First-principles data

- Fe5B2 (space group C2/c): PBE maximum on-site magnetic moment 2.19 μ_B, net magnetization 1.69 T, magnitude of the spin polarization at the Fermi level 30 %, FM stabilisation energy against the most favourable competing order 102 meV per magnetic atom
- LiPO3 (space group Pbcn): HSE06 theoretical smallest direct gap 7.83 eV, volumetric mass density 2.51 g/cc, E_compound − E_competing phases 8 meV per atom [experiment: LiPO3 (monoclinic, P2/c): density = 2.461 g/cm³]
- RhAs2 (space group Pa-3): PBE volume 17.9 A^3/atom
- W3U2Si4 (space group P21/c): the free ion's multiplets μ_eff (free f ion, 300 K) 3.7 μ_B
- Mo2VCrO6 (space group R3): r2SCAN+U (remark: the magnetic order is undecided) total magnetic moment per atom 0.00 μB/atom
- GaCo3Fe4 (space group R-3m): PBE maximum on-site magnetic moment 2.73 μ_B, net magnetization 1.80 T, magnitude of the spin polarization at the Fermi level 27 %, FM stabilisation energy against the most favourable competing order 148 meV per magnetic atom
- CrGa2AsTe3 (space group P3m1): r2SCAN+rVV10 volume 26.8 A^3/atom
- Co6VTi2Ge3 (space group I4/mmm): r²SCAN volume 12.1 A^3/atom